First-principles data

transition-state theory with Eckart tunneling on ωB97M-V//ωB97X-D3(BJ) predicts that the gas-phase oxidative addition of CH4 to MoBr4 to form MoH(CH3)Br4 (remark: this method missed its lab check on rates; needs a change of spin, so may be far slower; may be far slower at low pressure) has a log10 P_rxn (per collision, singlet channel, T = 100 °C, high-pressure limit) of -35.7, a log10 P_rxn (per collision, singlet channel, T = 200 °C, high-pressure limit) of -28.9, a log10 P_rxn (per collision, singlet channel, T = 300 °C, high-pressure limit) of -24.4 and a log10 P_rxn (per collision, singlet channel, T = 400 °C, high-pressure limit) of -21.3.
r2SCAN meta-GGA predicts that interstitial Al in amorphous Si4O5N2 (charge state q = 0, arithmetic mean over cells) (remark: not checked against measurements; a learned potential made the glass; charge or spin leaves the guest in some cells; a lower path may be missing) has an E_m (10 Å, from lowest-energy site) of 3.19 eV.
ωB97M-V//ωB97X-D3(BJ) gives the gas-phase proton-transfer reaction WH2(O)Cl2 + H2 → WH3(O)Cl + HCl (remark: this method missed its lab check on transition metals' reaction enthalpies) a 298 K reaction enthalpy of 85.2 kJ/mol, a reaction free energy ΔG at 100 °C and 1 bar of 75.4 kJ/mol, a reaction free energy ΔG at 200 °C and 1 bar of 73.0 kJ/mol, a reaction free energy ΔG at 300 °C and 1 bar of 70.8 kJ/mol and a reaction free energy ΔG at 400 °C and 1 bar of 68.7 kJ/mol.
RPBE//rev-vdW-DF2 gives the reaction Nb(CH3)3Cl2* → Nb(CH3)2Cl2* + CH3* on Si-terminated NbSi2(10-12) precovered with 7.8 Cl per nm² (1.53 nm² cell) (remark: the surface itself rearranges; an adsorbed state may be short-lived; the layer has a lower arrangement that the search missed; DFT didn't follow the whole path; the reactant is unbound in this method, so this means little) an E_TS − E_IS, with the adsorbed reactant as initial state of 1.35 eV.
ωB97X-D3(BJ) gives the reactant complex of the gas-phase ligand exchange Cu(dmap)2 + Al(CH3)2Cl → Cu(dmap)Cl + Al(dmap)(CH3)2 (doublet; dmap: 1-dimethylamino-2-propoxide) a ΔS(298 K, 1 bar) relative to separated reactants of -203.7 J/(mol K), a net charge of the first reactant fragment from Hirshfeld population analysis of 0.32 e and a N_α − N_β on the first reactant fragment of 1.00.
r2SCAN+rVV10 gives praseodymium-doped HfO2 in the polar Pca2_1 phase, Pr on 12.5% of cation sites with compensating V_O on 3.12% of O sites (unstressed, one Hf28Pr4O62 SQS, uniform polarization inversion, SA-type oxygen displacement across the cation planes, Pbcm structure on the path) (remark: the polar phase is strongly distorted; includes an atom's hop to another site) an average displacement of the anions with respect to the cations of 0.826 Å and an anion effective charge Z_eff averaged over its displacement of -2.00 e.
HSE06 hybrid DFT gives K on Ge's site in rutile GeO2 (P42/mnm) (remark: a charge may not be stable) a ZPL (e⁻ capture at q = -2) of 2.01 eV, a reorganization energy for electron capture by the q = -2 defect of 1.56 eV, an average phonon energy ⟨ħω⟩ for electron trapping at a defect of charge -2 of 61 meV, a lower bound to the Huang-Rhys S factor for electron capture at a centre in charge state -2 of 25.4 and a classical activation energy for non-radiative electron capture by a centre of charge -2 of 0.03 eV.
rev-vdW-DF2 predicts that CH2C(C)NH2(a) → CHC(C)NH2(a) + H(a) on CoSi2(110)-Co/Si (remark: not checked against measurements) has a reaction energy at infinite separation of the adsorbed species of 0.10 eV.
r2SCAN+rVV10//rev-vdW-DF2 predicts that the surface reaction HCOOH_ads → HCOO_ads + H_ads on Ir(211) with 1.8 × 10¹⁴ cm⁻² of preadsorbed CH2CHCH2 (1.09 nm² surface supercell) (remark: not checked against measurements) has a reaction energy at infinite separation of the adsorbed species of -1.27 eV.
r2SCAN meta-GGA gives diffusion of the B interstitial or interstitialcy in bulk diamond-cubic Si (charge state q = +1) (remark: not checked against measurements; no finite-size charge correction) an E_m of 0.74 eV.
r2SCAN meta-GGA predicts that a Zn atom (bonded to 4 O; 3.78 Å from the defect) at an O vacancy (charge 0; the missing O was bonded to 3 Ga; nearest metals Ga at 1.5 Å, Ga at 1.9 Å, Ga at 2.2 Å, Ga at 3.1 Å and Zn at 3.4 Å) in amorphous Ga-Zn oxide (Ga:Zn = 2:1) (remark: not checked against measurements; a learned potential made the glass; includes a lasting rearrangement of the glass; with the core hole its sign may differ) has a Zn 1s binding energy shift in the initial-state approximation, relative to the Zn mean in the pristine film of 0.12 eV and an initial-state ΔBE(Zn 1s) vs. the same atom without the defect of 0.07 eV.
r2SCAN+rVV10 gives NH2 on the clean (001) surface of tetragonal β-Mo2N-type W2N (adsorbed without dissociation, 0.68/nm²) (remark: the surface is metastable, as it has a lower form) a surface distortion energy of 0.31 eV, a molecular deformation energy on adsorption of 0.03 eV, an interaction energy of adsorbate and substrate frozen in their adsorbed geometries of -4.22 eV, a nonlocal vdW term of the adsorption energy of -0.18 eV, a ΔZPVE upon adsorption of 0.21 eV and a maximum adsorbate vibrational wavenumber (harmonic approximation) of 3541 cm-1.
rev-vdW-DF2 predicts that CH3CH2I adsorbed on Mo(110) precovered with 8.9 Cl per nm² (1.12 nm² cell) has a longest C-H bond length in the adsorbate of 1.10 Å, a d_C–C of the adsorbed species of 1.51 Å and a d(C–I) in the adsorbate of 2.18 Å.
rev-vdW-DF2 predicts that an ordered monolayer of the amine C8H19N (R-NH2 → RNH2*, R = octyl) on bare MgO(100) (3.25 molecules per nm², 2 per cell) (remark: this kind of calculation missed its lab check; such tilts were far too large) has a tail tilt ⟨θ⟩ from the surface normal of 55 °.
HSE06 ΔSCF on r2SCAN geometries predicts that a random atom in amorphous 3:1:1 indium-gallium-zinc oxide (undefected) (remark: not checked against measurements; a learned potential made the glass) has a Zn 2p core-level binding energy shift relative to the Zn average in the defect-free film (minimum over 16 sites) of -0.33 eV, a ΔBE(Zn 2p) relative to the Zn mean in the defect-free film (max of 16 sites) of 0.88 eV, a dispersion (1 s.d.) of zinc 2p core-level shifts among 16 sites of 0.33 eV, a ΔE_B(Zn 2p) relative to the Zn average in the defect-free film (mean of the 9 sites coordinated to 4 O) of 0.02 eV and a ΔE_B(Zn 2p) relative to the Zn average in the defect-free film (mean of the 5 sites coordinated to 5 O) of -0.02 eV.
optB88-vdW on rev-vdW-DF2 geometries gives an ordered monolayer of the thiol C6HF5S (R-SH → RS* + ½ H2, R = pentafluorophenyl) on clean Cu(100) (molecular coverage 3.16 nm⁻², 2 per periodic cell) (remark: not checked against measurements; noisy by about 0.05 eV) a work function of the bare surface of 4.82 eV.
DFT (PBEsol) predicts that amorphous Ru54Ta36C10 (a-Ru54Ta36C10) (quenched from the melt) (remark: a learned potential made the glass) has a DOS at E_F of 0.74 states/(eV atom).
ωB97X-D3(BJ) gives the gas-phase protolysis SiH2I2 + (CH3)3CNH2 → SiHI2NHC(CH3)3 + H2 a new Si–N bond length in the first product of 1.69 Å, a Si–N Mayer bond order in the first product (new bond) of 1.28, a Hirshfeld atomic charge of silicon in product 1 of 0.28 e, a new H-H bond length (product 2) of 0.76 Å and a Mayer bond order of the new H-H bond in the second product of 1.00.
r2SCAN meta-GGA predicts that a Ga atom (bonded to 4 O; 2.69 Å from the defect) at interstitial H (charge +1; as a hydroxyl; nearest metals In at 2.6 Å, Zn at 2.7 Å, In at 2.7 Å, Ga at 2.7 Å and In at 3.0 Å) in amorphous 2:1:2 indium-gallium-zinc oxide (remark: such values missed their lab check; a learned potential made the glass) has a ⁷¹Ga quadrupolar coupling constant C_Q of 19.2 MHz and an EFG asymmetry parameter η of 0.03.
r2SCAN meta-GGA predicts that an O atom (bonded to 3 Ga; 3.59 Å from the defect) at interstitial H (charge +1; as a hydroxyl; nearest metals Ga at 2.3 Å, Ga at 2.8 Å, Ga at 2.9 Å, Zn at 2.9 Å and Ga at 3.1 Å) in amorphous GaZnO_x (Ga/Zn = 5/1) (remark: such values missed their lab check; a learned potential made the glass) has a ¹⁷O quadrupolar coupling constant C_Q of 4.79 MHz and an EFG asymmetry parameter η of 0.79.
HSE06 at r2SCAN's lattice predicts that an Al vacancy defect complexed with N on the O site in sapphire (aluminum oxide) (q = -1, point group C1) has a nitrogen–oxygen bond distance in the defect center of 1.412 Å.
r2SCAN meta-GGA gives an In atom (with a share of the trapped electrons; neighbours O at 2.17, 2.17, 2.18 and 2.34 Å; nearest metal In at 2.80 Å; 4.26 Å from the defect) at an O vacancy holding one H (charge -1; as H on metal; the missing O was bonded to 3 In and 1 Ga; nearest metals Ga at 2.0 Å, In at 2.3 Å, In at 2.3 Å, In at 2.4 Å and Ga at 2.8 Å) in amorphous In-Ga-Zn oxide (In:Ga:Zn = 2:3:1) (remark: not checked against measurements; a learned potential made the glass; it may ionize in a larger cell; metals trap two of the electrons, and in HSE06 such forms are almost never as stable as charge +1; includes a lasting rearrangement of the glass; without the cell's charged background, about 0.2 eV higher per unit of positive charge; with the core hole its sign may differ) an In 1s binding energy shift in the initial-state approximation, relative to the In mean in the pristine film of -0.07 eV and an initial-state ΔBE(In 1s) vs. the same atom without the defect of -0.27 eV.
HSE06 hybrid DFT predicts that Ga on the P site in indium phosphide (lowest formation energy configuration for each q) (remark: the spin is unsure) has a V_rel (q = 0) of 10.7 Å^3, a minimum dE_f/dε over defect orientations for biaxial tensile strain in the (001) plane, charge state 0 of -68 meV/%, a max. slope of formation energy vs. (001) biaxial tensile strain across orientational variants of the defect, charge 0 of -31 meV/%, a strain derivative of the defect formation energy for uniaxial stress along [110] (tensile strain positive), charge state 0, minimum over defect orientations of -61 meV/% and a maximum ∂E_form/∂ε over orientations, uniaxial tension along [110] with lateral relaxation, charge state 0 of -6 meV/%.
DD-r2SCAN + one-dimensional multiphonon theory with HSE06 coupling predicts that La on the Zr site in monoclinic zirconium dioxide (spin state with total moment 3 μB for defect charge +2 and 2 μB for defect charge +1) (remark: the same atoms are lower as another defect; the host also self-traps holes; from an extrapolated curve; such values missed their lab check badly, and real capture can be far faster) has a direct non-radiative multiphonon capture cross-section for holes at room temperature, defect initially in charge state +1 of 1.2e-16 cm².